Simulation summary

the gas-phase reaction Al(CH3)3 + B(OH)(OSiH3)2 → Al(OB(OSiH3)2)(CH3)2 + CH4, second reactant: a molecular model of boron's hydroxyl; surface modeled: silica
functional: transition-state theory with Eckart tunneling on PBE0-D3(BJ)//ωB97X-D3(BJ)
remark: not checked against measurements; overstated, as the saddle lies below the reactants
log10 of the high-pressure-limit rate constant (cm³ molecule⁻¹ s⁻¹) at 100 °C: -12.6
log10 of the high-pressure-limit rate constant (cm³ molecule⁻¹ s⁻¹) at 200 °C: -13.1
log10 of the high-pressure-limit rate constant (cm³ molecule⁻¹ s⁻¹) at 300 °C: -13.5
log10 of the high-pressure-limit rate constant (cm³ molecule⁻¹ s⁻¹) at 400 °C: -13.7

one Al atom on free-standing monolayer h-BN with a four-atom hole (one N and its three neighbours) whose 6 rim atoms each carry one H
functional: HSE06+rVV10 on r2SCAN+rVV10 geometries
remark: not checked against measurements
Eb for penetration through the sheet, from the landing site: 0.99 eV

a-SiO₂ (4.1 OH/nm²), reaction [C2H3O2]* + Hf(OiPr)4 → OiPr* + [C2H3O2]Hf(OiPr)3 (Hf(OiPr)4 = tetraisopropoxohafnium) at a full inhibitor layer of acetic acid (bound by AcOH + OH* → C2H3O2* + H2O; 3.4 per nm²), less one molecule per cell,, A = 1.45 nm², P = 10 Pa
functional: transition-state theory on ωB97M-V//r2SCAN+rVV10
remark: not checked against measurements; an unconfirmed saddle; one patch of a glass that a learned potential made; the slab has a lower form; with estimated vibrations
log10 of the net rate per site in s⁻¹ at 150 °C, ignoring competing reactions: 1.1
log10 of the net rate per site in s⁻¹ at 250 °C, ignoring competing reactions: 3.3
log10 of the net rate per site in s⁻¹ at 350 °C, ignoring competing reactions: 2.5

HfO₂ in the monoclinic P21/c phase, in-plane lattice fixed to the polar phase's (111) plane at -2% biaxial strain, most stable orientation of this phase
functional: r2SCAN+rVV10
remark: the monoclinic phase is strongly distorted
effective coordination number of Hf: 6.4
average bond length of Hf: 2.109 Å
effective coordination number of O: 3.3
average bond length of O: 2.113 Å

EtCpH adsorbed on hydroxylated α-Al2O3(0001), with 15.3 bridging OH per nm², coverage 0.73 × 10¹⁴ cm⁻², molecular state
functional: r2SCAN+rVV10
remark: not checked against measurements
ΔE_ads (negative means binding): -0.75 eV

AuTe₂Cl [Cmcm, no. 63], relaxed using the r2SCAN functional, a the shortest axis and b the longest
functional: r2SCAN + spin-orbit coupling + Boltzmann transport with a constant mean free path
remark: the same calculation in r2SCAN missed its lab check; without dispersion, so weakly bound layers or chains may lie too far apart; its Fermi surface is small, so slight doping could change this greatly; so anisotropic that a polycrystal's value can lie far from the mean; numerically unsure, as it hardly conducts in one direction
effective carrier density derived from the magnitude of the averaged Hall coefficient at 295 K: 0.0368 ×10²² cm⁻³

organosilicate glass (SiCOH) with one methyl group to three Si (modelled as Si30C10O55H30), reaction Si-CH3 + H2 → Si-H + CH4 of one molecule with one Si-CH3 bond, at one 1.83 Å bond picked as typical, with the attacked Si bonded to 3 O and 1 C, and the leaving C to 3 H and 1 Si at angles of 109°, 111° and 113° to the bond, before the molecule comes
functional: r2SCAN+rVV10
remark: the glass is a bond-switching model
net charge on the attacked Si by Bader partitioning: 3.15 e
partial charge (Bader) on the leaving C: -0.81 e

TiN (100), bare, H2O adsorbed on a full inhibitor layer of butanethiol (bound by BuSH → C4H9S* + ½ H2; 5.6 per nm²), 1.78 nm² supercell
functional: optB88-vdW//r2SCAN+rVV10
remark: r2SCAN+rVV10 missed its lab check on layers' densities and losses; includes a rearrangement of the surface
molecular ΔE_ads (negative for binding): -0.62 eV

a free-standing (112) film of 8 cation layers cut from tetragonal (P42/nmc) ZrO2, indexed on a 3.6 × 3.6 × 5.2 Å cell, with 1 NH3 taken up on each face per 37 Å² cell
functional: r2SCAN+rVV10
remark: not checked against measurements; it may have no barrier to the lower form; sensitive to the arrangement of H; only metastable
cation interlayer distance d_1,2, counted from the higher-vacuum-level face: 1.656 Å
cation interlayer distance d_2,3, counted from the higher-vacuum-level face: 1.889 Å
cation interlayer distance d_3,4, counted from the higher-vacuum-level face: 1.815 Å
cation interlayer distance d_4,5, counted from the higher-vacuum-level face: 1.812 Å
cation interlayer distance d_5,6, counted from the higher-vacuum-level face: 1.819 Å
cation interlayer distance d_6,7, counted from the higher-vacuum-level face: 1.893 Å

NaCl-type AlN with Sc substituting 27.1% of the cations, zero stress, one Al₃₅Sc₁₃N₄₈ special quasirandom structure (SQS)
functional: DFT (r2SCAN)
remark: the same calculation in r2SCAN+rVV10 missed its lab check
energy above the wurtzite phase: 188.0 meV per formula unit

CCCH(O)O* dissociation to CCCHO* + O* at the (321) surface of molybdenum
functional: rev-vdW-DF2
stretched C-O bond length in the TS geometry (bond breaking): 1.75 Å
magnitude of the imaginary vibrational wavenumber at the saddle point, slab kept rigid: 378 cm⁻¹
net Bader charge of the adsorbate at the transition state: -2.61 e
ZPE(TS) − ZPE(reactant state): -0.04 eV

silicon (Si), complex formed by S on a lattice site and interstitial O, charge +1, spin 1/2, about C1 symmetry, nucleus: Si with 4 Si at 2.35 to 2.36 Å, 5.75 Å from the atom with the most spin
functional: DD-PBE0 on HSE06 geometries
remark: the isotropic part lacks core polarization
Fermi-contact hyperfine coupling a for silicon-29: -27.3 MHz
anisotropic HF interaction constant b for ²⁹Si (defined by A∥ = a + 2b): -1.78 MHz

the aqueous conversion of [Sb(C2O4)(OH)(H2O)] (distorted seesaw, singlet, ligand bound by 2 carboxyl O) to [Sb(C2O4)(OH)(H2O)2] (square pyramidal, singlet, ligand bound by 2 carboxyl O), balanced by liquid water; ligand, in any protonation state: oxalate
functional: ωB97M-V/SMD//B3LYP-D4 with no outer waters
remark: not checked against measurements
Gibbs energy change under standard-state conditions at 25 °C: 5.6 kJ/mol

plasma-free, thermal ALD of MnP-type RhSi on its own Si-terminated (011) face (indexed with b < a < c), dosing RhF₆ before SiH₂Cl₂, doses: 10 Pa for 2 s then 100 Pa for 10 s, with 5 s purges
functional: a mean-field microkinetic model on r2SCAN+rVV10//rev-vdW-DF2 (worse than guessing on published processes)
remark: this model missed its lab check; some by-products' volatility is assumed; saturation is unsure, as dense layers rebuild the surface; no growth of RhSi, with solid RhF3 favoured; that may be false, as this functional puts deposition too far uphill
net Rh gain per ALD cycle at a substrate temperature of 100 °C: 0.00 atoms/nm²
net Si gain per ALD cycle at a substrate temperature of 100 °C: 0.00 atoms/nm²
net Rh gain per ALD cycle at a substrate temperature of 200 °C: 0.00 atoms/nm²
net Si gain per ALD cycle at a substrate temperature of 200 °C: 0.00 atoms/nm²
net Rh gain per ALD cycle at a substrate temperature of 300 °C: 0.00 atoms/nm²
net Si gain per ALD cycle at a substrate temperature of 300 °C: 0.00 atoms/nm²

Ru interstitial in a-Ti₃₇Al₂₇C₃₆, seeded in the largest open-volume sites and relaxed, site-averaged
functional: PBEsol on r2SCAN geometries
remark: not checked against measurements; a learned potential made the glass; the glass settled further at some sites
solution energy referenced to bulk Ru: -0.90 eV

gas-phase protolysis MoH2Cp2 + N2H4 → MoH(NH2NH)Cp2 + H2
functional: PW6B95-D3(BJ)//ωB97X-D3(BJ)
remark: the same calculation in ωB97M-V missed its lab check on transition metals' reaction enthalpies
enthalpy change of the reaction at 298 K: 45.0 kJ/mol

gas-phase reaction Lu(OEt)3 → LuH(OEt)2 + MeCHO
functional: transition-state theory on ωB97M(2)//PBE0-D3(BJ)
remark: not checked against measurements; the saddle lies below the separated products
log10 k∞ (s⁻¹) at 200 °C: -6.8
log10 k∞ (s⁻¹) at 300 °C: -2.3
log10 k∞ (s⁻¹) at 400 °C: 0.8

zinc-blende GaAs [F-43m], O on As's site, charge +1, no free-carrier scattering, 1e20 defects/cm³
functional: HSE06 (partly with r2SCAN force constants) + T-matrix and Boltzmann transport
remark: the same calculation in r2SCAN missed its lab check on dopants that give free carriers; the defect's scattering is probably a little low
lattice thermal conductivity κL at 300 K including only the force-constant perturbation of the defect: 22.4 W/m·K

a-InGaZnO₄ (6.9 OH/nm²), C atom (in a molecule with no bond to the surface; bonded to H, 2 C and Ru; one of 8 alike) of intact adsorbed Ru(EtCp)2, surface coverage 0.86 nm⁻²
functional: r2SCAN ΔSCF on r2SCAN+rVV10 geometries
remark: not checked against measurements; one small patch, and a learned potential made the glass; the surface is metastable, as it has a lower form
core-level C 1s binding-energy shift (relative to C bonded to H, 2 C and Ru in gaseous Ru(EtCp)2, 1.43, 1.43 and 2.18 Å from its heavy neighbours): -0.51 eV
initial-state part of the C 1s shift (relative to C bonded to H, 2 C and Ru in gaseous Ru(EtCp)2, 1.43, 1.43 and 2.18 Å from its heavy neighbours): 0.44 eV
final-state (screening) part of the C 1s shift (relative to C bonded to H, 2 C and Ru in gaseous Ru(EtCp)2, 1.43, 1.43 and 2.18 Å from its heavy neighbours): -0.95 eV

clean Cu(111), reaction C6H9* + H2 → hexyne + H* at a full inhibitor layer of 3-hexyne (bound by hexyne → C6H9* + ½ H2; 2.7 per nm²), A = 1.48 nm², P = 10 Pa
functional: transition-state theory on r2SCAN+rVV10
remark: this method missed its lab check on layers' densities and losses; a higher saddle may lie on the way; the loss may only thin the layer
log10 of the net rate per site in s⁻¹ at 150 °C, ignoring competing reactions: -3.0
log10 of the net rate per site in s⁻¹ at 250 °C, ignoring competing reactions: -1.8
log10 of the net rate per site in s⁻¹ at 350 °C, ignoring competing reactions: -1.0
log10 of the net rate per site in s⁻¹ at 450 °C, ignoring competing reactions: -0.4

fluorinated wurtzite ZnO(101̄0) with 11.9 F/nm², reaction Zn(CF3COO)2* → Zn vacancy + Zn(CF3COO)2(g) at a top Zn atom (originally bonded to 4 F and 1 O), 1.34 nm² surface cell
functional: HSE06-D3(BJ)//r2SCAN+rVV10
remark: not checked against measurements; the surface is metastable, as it has a lower form
energy cost of releasing the etch product from the surface into the gas phase: 3.18 eV

an isolated pair of neutral W and Os atoms, lowest electronic state found, the interaction energy over the bare nuclei's repulsion
functional: scalar-relativistic r2SCAN
remark: not checked against measurements; lacks spin-orbit coupling, which matters here
ratio of the interatomic potential to the unscreened nuclear Coulomb repulsion at 1.8 Å: -4.72e-05
ratio of the interatomic potential to the unscreened nuclear Coulomb repulsion at 2 Å: -0.000105

anatase TiO2 with 1 Sc for Ti and 1 interstitial Li in 8 formula units, lowest arrangement found, stress-free, space group P1, the ideal anatase cell's axes a ≤ b
functional: DFT (PBEsol)
remark: not checked against measurements; functionals give different space groups; includes local shifts around the defects
average Ti polar off-centering along a: 0.014 Å
b component of the average Ti polar displacement: 0.010 Å
polar displacement parallel to c averaged over titanium sites: 0.002 Å

amorphous In-Ga-Zn oxide (In:Ga:Zn = 4:2:3), Zn atom (bonded to 5 O; 2.38 Å from the defect) at interstitial H (charge +1; as a hydroxyl; nearest metals Zn at 2.4 Å, In at 2.5 Å, Zn at 2.5 Å, In at 2.6 Å and In at 2.6 Å)
functional: LAK on r2SCAN geometries
remark: such values missed their lab check; a learned potential made the glass
C_Q(⁶⁷Zn): -19.8 MHz

zinc telluride (ZnTe), Sb substituting for Zn
functional: r2SCAN+rVV10 with HSE06 band edges
remark: such peaks were too low in GaN
photoluminescence peak energy for radiative recombination of a valence-band hole with the defect in charge state 0: 0.89 eV

amorphous Ga-Zn-O with Ga:Zn = 1:2, Ga atom (neighbours O at 1.89, 1.93 and 2.00 Å; nearest metal Zn at 3.09 Å; 2.67 Å from the defect) with the most spin in its sphere at an O vacancy holding one H (charge 0; as H on metal; the missing O was bonded to 1 Ga and 3 Zn; nearest metals Zn at 1.7 Å, Zn at 1.9 Å, Zn at 2.3 Å, Ga at 2.7 Å and Zn at 3.3 Å)
functional: HSE06 on r2SCAN geometries
remark: not checked against measurements; a learned potential made the glass; this method's Ga and In couplings were 30 to 70% too small in two measured radicals; the isotropic part lacks core polarization; this form is never the stable one in HSE06
Ga-69 isotropic HFCC: 2432 MHz
smallest-magnitude principal component of the ⁶⁹Ga HFC tensor: 2390 MHz
intermediate-magnitude ⁶⁹Ga A-tensor principal component: 2390 MHz
⁶⁹Ga hyperfine coupling Azz (largest-magnitude principal value): 2516 MHz

gas-phase reaction Rh(EtCp)(chd) → Rh(chd) + EtCp, chd: 1,3-cyclohexadiene
functional: PBE0-D3(BJ)
remark: not checked against measurements; a structure keeps a stray imaginary mode
bond dissociation enthalpy at 298 K: 434.3 kJ/mol
reaction entropy at 298 K and 1 bar: 224 J/(mol K)

aluminum nitride (AlN) [P6₃mc, no. 186], Se_N at the (0001) I2 stacking fault, defect charge of +1
functional: PBEsol on r2SCAN geometries
remark: not checked against measurements
dopant segregation energy at the site closest to the fault plane, taken from the side of the polar fault with the lower dopant energy, negative values meaning segregation is favored: -0.033 eV

amorphous SiO2 on amorphous InGaZnO4 (model 2), In atom (bonded to 5 O at 2.08 to 2.24 Å; 6.5 Å into the amorphous InGaZnO4 from the interface) in a stack
functional: PBEsol ΔSCF on HSE06 geometries
remark: atoms' shifts narrowly missed their lab check; one small model of the interface
In 3d binding energy shift relative to the average inside the amorphous InGaZnO₄: -0.18 eV
initial-state In 3d core-level shift with respect to the average line position inside the a-InGaZnO₄: -0.17 eV
final-state contribution to the In 3d core-level shift relative to the mean line inside the amorphous InGaZnO₄: -0.01 eV

short-circuited Al/KNbO₃/Al heterostructure (tetragonal P4mm film, all layers (001)-oriented), 17 cation planes thick, ending in NbO2, fcc Al strained to fit the film, abrupt single-domain model
functional: PBEsol on r2SCAN+rVV10 geometries
remark: the same calculation in HSE06 missed its lab check; sensitive to the k-mesh; carriers spilled into the film in r2SCAN+rVV10, so barriers and fields reflect a pinned band edge, not the interface
electron injection barrier at the electrode from which the polarization points away: -0.39 eV
electron barrier height for polarization directed toward the interface: -0.36 eV
hole SBH at the interface on the tail side of the polarization vector: 1.94 eV
hole Schottky barrier height with polarization pointing toward the interface: 1.91 eV

hydrogenated a-SiCN containing 39 atom % H (Si₃₆N₂₂C₂₈H₅₄ supercell), one NO molecule, static, min.-energy site, 1 cell, d(center–nearest atom) = 2.76 Å in pristine glass, min. contact d(N···H) = 2.49 Å
functional: r2SCAN+rVV10
remark: the glass is a bond-switching model; the search can miss sites where the gas takes an electron or reacts
highest harmonic normal-mode frequency of the gas species with the glass network fixed: 1890 cm⁻¹
harmonic wavenumber ν̃ of the 2nd highest guest mode in a rigid glass matrix: 230 cm⁻¹
3rd largest harmonic wavenumber of the guest species with the host immobilized: 110 cm⁻¹
4th largest harmonic wavenumber of the guest species with the host immobilized: 80 cm⁻¹
5th largest harmonic wavenumber of the guest species with the host immobilized: 60 cm⁻¹
6th largest harmonic wavenumber of the guest species with the host immobilized: 50 cm⁻¹

SiCl₂I/δ-Ni₂Si(100) (Ni-terminated, axes b < a < c)
functional: r2SCAN+rVV10//rev-vdW-DF2
remark: the same calculation in rev-vdW-DF2 missed its lab check; a bond is so stretched that an adsorbate may be little more than its pieces; some starts fell apart, so it may be short-lived
formation energy referenced to gas-phase HCl, SiH₄, HI and H₂: -4.77 eV